formula  system  functional  remark  standard free energy change ΔG° at 25 °C [kJ mol⁻¹]
aqueous conversion of [Si(C2H3O2)(OH)3] (tetrahedral, singlet, ligand bound by 1 carboxyl O) to [Si(C2H3O2)(OH)3(H2O)] (trigonal bipyramidal, singlet, ligand bound by 1 carboxyl O)  balanced by liquid water; ligand, in any protonation state: acetate  r2SCAN-D4/SMD//B3LYP-D4 with no outer waters  not checked against measurements  34.1
aqueous conversion of [Cu(C2H5O7P2)(OH)(H2O)2]²⁻ (square pyramidal, doublet, ligand bound by 2 phosphoryl O, protonated at alcohol O and phosphoryl O) to [Cu(C2H5O7P2)(OH)(H2O)]²⁻ (seesaw, doublet, ligand bound by 2 phosphoryl O, protonated at alcohol O and phosphoryl O)  balanced by liquid water; ligand, in any protonation state: 1-hydroxyethane-1,1-diphosphonate  ωB97M-V/SMD//B3LYP-D4 with no outer waters  not checked against measurements  6.3
aqueous conversion of [TiO(H2PO4)2(H2O)3] (distorted octahedral, singlet, ligand bound by 2 phosphoryl O, protonated at phosphoryl O ×4) to [Ti(HPO4)(H2PO4)(OH)(H2O)2] (octahedral, singlet, ligand bound by 3 phosphoryl O, protonated at phosphoryl O ×3)  balanced by liquid water; ligand, in any protonation state: phosphate  r2SCAN-D4/SMD//B3LYP-D4 with no outer waters  not checked against measurements  9.3
aqueous conversion of [Pb(SO4)(H2O)3] (distorted seesaw, singlet, ligand bound by 1 sulfuryl O) to [Pb(SO4)(H2O)4] (square pyramidal, singlet, ligand bound by 1 sulfuryl O)  balanced by liquid water; ligand, in any protonation state: sulfate  PBE0-D3(BJ)/SMD//B3LYP-D4 with no outer waters  not checked against measurements  9.9
aqueous conversion of [Ru(C10H12N2O8)(H2O)]⁻ (octahedral, doublet, ligand bound by 2 amine N and 3 carboxyl O) to [Ru(C10H12N2O8)(H2O)2]⁻ (octahedral, doublet, ligand bound by 2 amine N and 2 carboxyl O)  balanced by liquid water; ligand, in any protonation state: ethylenediaminetetraacetate  LC-ωPBE-D3(BJ)/SMD//B3LYP-D4 with no outer waters  not checked against measurements  35.2
the aqueous conversion of [Pb(NH3)(OH)(H2O)2]⁺ (distorted seesaw, singlet) to [Pb(NH3)(OH)]⁺ (bent, singlet)  balanced by liquid water  PBE0-D3(BJ)/SMD//B3LYP-D4 with no outer waters  not checked against measurements  7.4
the aqueous conversion of [Co(NH3)2(H2O)4]²⁺ (octahedral, quartet) to [Co(NH3)2(H2O)3]²⁺ (trigonal bipyramidal, quartet)  balanced by liquid water  r2SCAN-D4/SMD//B3LYP-D4 with no outer waters  not checked against measurements  9.9
the aqueous conversion of [MoO2(C2H4NO2)(OH)(H2O)] (distorted octahedral, singlet, ligand bound by 1 amine N and 1 carboxyl O) to [MoO3(C2H5NO2)] (tetrahedral, singlet, ligand bound by 1 carboxyl O, protonated at amine N)  balanced by liquid water; ligand, in any protonation state: glycinate  PBE0-D3(BJ)/SMD//B3LYP-D4 with no outer waters  not checked against measurements  -3.0
aqueous conversion of [Hg(C3H3O4)(OH)(H2O)2] (distorted seesaw, singlet, ligand bound by 1 carboxyl O, protonated at carboxyl O) to [Hg(C3H3O4)(OH)(H2O)] (T-shaped, singlet, ligand bound by 1 carboxyl O, protonated at carboxyl O)  balanced by liquid water; ligand, in any protonation state: malonate  r2SCAN-D4/SMD//B3LYP-D4 with no outer waters  not checked against measurements  -5.8
aqueous conversion of [Ti(CH3O3S)(OH)3(H2O)2] (distorted octahedral, singlet, ligand bound by 1 sulfuryl O) to [Ti(CH3O3S)(OH)3(H2O)] (trigonal bipyramidal, singlet, ligand bound by 1 sulfuryl O)  balanced by liquid water; ligand, in any protonation state: methanesulfonate  PBE0-D3(BJ)/SMD//B3LYP-D4 with no outer waters  not checked against measurements  8.6
aqueous conversion of [Co(C2H7NO)(H2O)4]³⁺ (octahedral, singlet, ligand bound by 1 alcohol OH and 1 amine N, protonated at coordinated alcohol O) to [Co(C2H7NO)(H2O)5]³⁺ (octahedral, singlet, ligand bound by 1 amine N, protonated at alcohol O)  balanced by liquid water; ligand, in any protonation state: ethanolamine  LC-ωPBE-D3(BJ)/SMD//B3LYP-D4 with no outer waters  not checked against measurements  25.7
aqueous conversion of [Fe(CH3N5)2(OH)2(H2O)2]⁺ (distorted octahedral, sextet, ligand bound by 2 ring N, protonated at ring N ×2) to [Fe(CH2N5)(CH3N5)(OH)(H2O)3]⁺ (octahedral, sextet, ligand bound by 2 ring N, protonated at ring N)  balanced by liquid water; ligand, in any protonation state: 5-aminotetrazolate  LC-ωPBE-D3(BJ)/SMD//B3LYP-D4 with no outer waters  not checked against measurements  3.4